First-principles data

| formula | case | method | remark | reverse activation barrier from the separately adsorbed products [eV] |
|---|---|---|---|---|
| *SiH3CH3 decomposition to *CH3 + *SiH3 over the Si-terminated (10-12) facet of NbSi2 already covered by 16.9 Nb adatoms per nm² | A = 1.53 nm² | optB88-vdW//rev-vdW-DF2 | the same calculation in rev-vdW-DF2 missed its lab check on clean surfaces' barriers; the surface itself rearranges; the layer rearranges into a lower form than its reference; an adsorbed state may be short-lived; the layer is metastable; only an estimate, as no saddle converged | 0.90 |